Simulation summary

| formula | space group | system | method | remark | p-orbital spin population in the atom's PAW sphere [electrons] |
|---|---|---|---|---|---|
| α-Al2O3 | No. 167 | Al-site vacancy, charge -2, spin 1/2, about C1 symmetry, nucleus: O with 3 Al at 1.87 to 1.99 Å, with the most spin | HSE06 | - | 0.653 |
| h-BN | - | complex of an interstitial H atom and an interstitial H atom, at the measured lattice, charge +1, spin 1/2, about Cs symmetry, nucleus: N with 1 H at 1.03 Å and 3 B at 1.52 to 1.56 Å, 2.28 Å from the atom with the most spin | HSE06 | this charge is never the stable one | 0.017 |
| α-quartz SiO2 | P3221 | interstitial Ag, charge +2, spin 1/2, about C2 symmetry, nucleus: O with 2 Si at 1.63 to 1.66 Å and 1 Ag at 2.50 Å, 2.5 Å from the atom with the most spin, mean of 2 alike | HSE06 | - | 0.022 |
| beta-Ga2O3 | No. 12 | Mn on the Ga site, charge +1, spin 3/2, on the Ga site with 6 O at a mean 2.00 Å, about Cs symmetry, nucleus: O with 2 Ga at 1.87 Å and 1 Mn at 1.89 Å, 1.89 Å from the atom with the most spin | HSE06 | - | 0.007 |
| cubic Y2O3 | - | O interstitial, charge -1, spin 1/2, about C1 symmetry, nucleus: O with 4 Y at 2.26 to 2.46 Å and 1 O at 2.29 Å, part of the defect and with the most spin | HSE06 | this charge is never the stable one | 0.556 |
| ferroelectric orthorhombic HfO2 | - | hafnium–oxygen divacancy, charge -3, spin 1/2, on the O site with 3 Hf at a mean 2.10 Å, about C1 symmetry, nucleus: O with 4 Hf at 2.11 to 2.30 Å, 2.22 Å from the atom with the most spin | HSE06 | the electron may be partly the host's own | 0.020 |
| ZnO | - | P on the O site, charge 0, spin 1/2, about C1 symmetry, nucleus: O with 4 Zn at 1.97 to 1.99 Å, 3.29 Å from the atom with the most spin | HSE06 | - | 0.032 |
| InGaZnO4 | P2/m | Si on Ga's site next to a vacancy of Zn, Ga and Zn ordered in rows, charge 0, spin 1/2, about C1 symmetry, nucleus: O with 2 Ga at 1.87 to 2.18 Å and 2 Zn at 2.01 to 2.03 Å, 2.54 Å from the atom with the most spin | HSE06 | this charge is never the stable one | 0.067 |
| zircon-type ZrSiO4 | - | Si-site vacancy, charge -3, spin 1/2, about Cs symmetry, nucleus: O with 2 Zr at 2.06 to 2.15 Å and 1 O at 2.23 Å, with the most spin | HSE06 | this charge is never the stable one | 0.711 |
| Si2N2O | No. 36 | complex of antisite N on the O sublattice and an O-site vacancy, charge +2, spin 1/2, about Cs symmetry, nucleus: N with 3 Si at 1.70 to 1.73 Å, 2.78 Å from the atom with the most spin, mean of 2 alike | HSE06 | - | 0.023 |
| β-Si3N4 | P63/m | B on Si's site next to a vacancy of N, charge -1, spin 1/2, on the N site with 3 Si at a mean 1.73 Å, about Cs symmetry, nucleus: N with 3 Si at 1.73 to 1.74 Å, 4.3 Å from the atom with the most spin, mean of 2 alike | HSE06 | this charge is never the stable one | 0.002 |
| Si | - | substitutional N dopant, charge 0, spin 1/2, about C3v symmetry, nucleus: N with 3 Si at 1.84 Å, part of the defect, 3.14 Å from the atom with the most spin | HSE06 | - | 0.029 |
| rutile TiO2 | P42/mnm | Fe on Ti's site, charge +2, spin 2, about Cs symmetry, nucleus: O with 1 Fe at 1.85 Å and 2 Ti at 1.97 to 1.99 Å, 1.85 Å from the atom with the most spin | HSE06 | - | -0.037 |
| AlN | - | Al-site vacancy, charge 0, spin 3/2, about C3v symmetry, nucleus: N with 3 Al at 1.86 Å, 3.36 Å from the atom with the most spin | HSE06 | - | 0.363 |
| bixbyite In2O3 | Ia-3 | interstitial F next to interstitial H, charge +1, spin 1/2, about C1 symmetry, nucleus: O with 4 In at 2.22 to 2.27 Å and 1 O at 2.45 Å, with the most spin | HSE06 | the defect's images may have set the spin's place | 0.389 |
| hexagonal La2O3 | - | O-site vacancy, charge -2, spin 1, on the O site with 4 La at a mean 2.39 Å, about C3v symmetry, nucleus: O with 6 La at 2.64 to 2.84 Å, 5.19 Å from the atom with the most spin, mean of 3 alike | HSE06 | - | -0.005 |